| compound | space group | case | method | remark | result |
|---|---|---|---|---|---|
| Fe₆GeGa | P6̄m2 | - | PBEsol+DMFT | - | largest lasting moment of a d shell in the paramagnet 1.410 μB; largest instantaneous moment of a d shell 2.153 μB; mass enhancement of the quasiparticles 3.618 |
| NaCl-type AmP (110) | - | 8.0 Å thick | HSE06 | doubtful: it includes the strain energy of another functional's geometry | surface energy 0.87 J/m2 |